Computed values

- gaseous C4F10⁻, doublet, much stretched, anion of: decafluorobutane: ωB97X-D3(BJ) lowest Hirshfeld partial charge on any F atom -0.48 e, highest Hirshfeld charge on any F atom -0.07 e, lowest Hirshfeld partial charge on any C atom -0.08 e, highest Hirshfeld charge on any C atom 0.18 e, lowest integrated spin density on a single F atom (Hirshfeld partitioning) 0.00, maximum Hirshfeld spin population ρs(F) 0.29
- gaseous CF3O, name: trifluoromethoxy radical: ωB97X-D3(BJ) lowest Hirshfeld partial charge on any F atom -0.08 e, highest Hirshfeld charge on any F atom -0.06 e, Hirshfeld partial charge on carbon 0.27 e, Hirshfeld partial charge on oxygen -0.06 e, lowest integrated spin density on a single F atom (Hirshfeld partitioning) 0.01, maximum Hirshfeld spin population ρs(F) 0.06
- gaseous 1,3-C4F6, name: hexafluoro-1,3-butadiene: ωB97X-D3(BJ) lowest Hirshfeld partial charge on any F atom -0.06 e, highest Hirshfeld charge on any F atom -0.03 e, lowest Hirshfeld partial charge on any C atom -0.01 e, highest Hirshfeld charge on any C atom 0.14 e
- gaseous CF3OCHF2⁻, doublet, in loosely held pieces, anion of: difluoromethyl trifluoromethyl ether: ωB97X-D3(BJ) lowest Hirshfeld partial charge on any F atom -0.20 e, highest Hirshfeld charge on any F atom -0.12 e, Hirshfeld partial charge on oxygen -0.43 e, lowest integrated spin density on a single F atom (Hirshfeld partitioning) 0.00, maximum Hirshfeld spin population ρs(F) 0.11, Hirshfeld spin population on the O atom 0.01
- gaseous CF3CHFCHF2⁺, doublet, cation of: 1,1,1,2,3,3-hexafluoropropane: ωB97X-D3(BJ) lowest Hirshfeld partial charge on any F atom -0.03 e, highest Hirshfeld charge on any F atom 0.06 e, algebraically smallest Hirshfeld charge of an individual CH moiety 0.26 e, highest q_Hirshfeld among the CH groups 0.42 e, stockholder (Hirshfeld) charge on the C atom that carries no H 0.23 e, lowest integrated spin density on a single F atom (Hirshfeld partitioning) 0.00
- gaseous CHF2CF2, name: 1,1,2,2-tetrafluoroethyl radical: ωB97X-D3(BJ) lowest Hirshfeld partial charge on any F atom -0.09 e, highest Hirshfeld charge on any F atom -0.06 e, stockholder (Hirshfeld) charge on the C atom that carries no H 0.10 e, net Hirshfeld charge on the CH fragment 0.18 e, lowest integrated spin density on a single F atom (Hirshfeld partitioning) 0.00, maximum Hirshfeld spin population ρs(F) 0.11
- gaseous i-C3F7CN⁻, doublet, much stretched, anion of: heptafluoroisobutyronitrile: ωB97X-D3(BJ) lowest Hirshfeld partial charge on any F atom -0.40 e, highest Hirshfeld charge on any F atom -0.08 e, lowest Hirshfeld partial charge on any C atom -0.14 e, highest Hirshfeld charge on any C atom 0.19 e, Hirshfeld partial charge on nitrogen -0.29 e, lowest integrated spin density on a single F atom (Hirshfeld partitioning) 0.01
- gaseous 2-C4F8, name: (E)-octafluoro-2-butene: ωB97X-D3(BJ) lowest Hirshfeld partial charge on any F atom -0.07 e, highest Hirshfeld charge on any F atom -0.03 e, lowest Hirshfeld partial charge on any C atom 0.01 e, highest Hirshfeld charge on any C atom 0.21 e
- gaseous C2F3Br⁺, doublet, cation of: bromotrifluoroethylene: ωB97X-D3(BJ) lowest Hirshfeld partial charge on any F atom 0.06 e, highest Hirshfeld charge on any F atom 0.07 e, lowest Hirshfeld partial charge on any C atom 0.13 e, highest Hirshfeld charge on any C atom 0.29 e, Hirshfeld partial charge on bromine 0.36 e, Hirshfeld spin density on each fluorine atom 0.08
- gaseous c-C4H3F5, name: 1,1,2,2,3-pentafluorocyclobutane: ωB97X-D3(BJ) lowest Hirshfeld partial charge on any F atom -0.09 e, highest Hirshfeld charge on any F atom -0.07 e, lowest partial atomic charge (Hirshfeld) of any carbon not bound to hydrogen 0.11 e, highest Hirshfeld charge among C atoms not bonded to H 0.12 e, net Hirshfeld charge on the CH2 fragment 0.05 e, net Hirshfeld charge on the CH fragment 0.10 e
- gaseous CF3C≡CF⁺, doublet, cation of: tetrafluoropropyne: ωB97X-D3(BJ) lowest Hirshfeld partial charge on any F atom 0.00 e, highest Hirshfeld charge on any F atom 0.19 e, lowest Hirshfeld partial charge on any C atom 0.16 e, highest Hirshfeld charge on any C atom 0.36 e, lowest integrated spin density on a single F atom (Hirshfeld partitioning) 0.00, maximum Hirshfeld spin population ρs(F) 0.11
- gaseous n-C3F7I⁺, doublet, cation of: heptafluoro-1-iodopropane: ωB97X-D3(BJ) lowest Hirshfeld partial charge on any F atom -0.04 e, highest Hirshfeld charge on any F atom 0.02 e, lowest Hirshfeld partial charge on any C atom 0.10 e, highest Hirshfeld charge on any C atom 0.21 e, Hirshfeld partial charge on iodine 0.65 e, lowest integrated spin density on a single F atom (Hirshfeld partitioning) 0.00
- gaseous CF2CFCF2⁺, singlet, cation of: pentafluoroallyl radical: ωB97X-D3(BJ) lowest Hirshfeld partial charge on any F atom 0.01 e, highest Hirshfeld charge on any F atom 0.09 e, lowest Hirshfeld partial charge on any C atom 0.03 e, highest Hirshfeld charge on any C atom 0.32 e